First-principles data

Calculations on the band of the bend of OH bonded to Si (mixed with the Si-O stretch of OH bonded to Si; motion of the slab's own bonds; the 3rd highest in wavenumber of 3 such; one mode per cell) at the reacting site after the step O-H* + SiPh(OMe)3 → O-SiPh(OMe)2* + MeOH on (101) surface of α-cristobalite SiO<sub>2</sub> with 4.9 Q³ silanols/nm² (1.6 nm² cell) with r2SCAN+rVV10 (remark: the product may have lower forms) yield a share of the assigned vibration in the band of 47 %.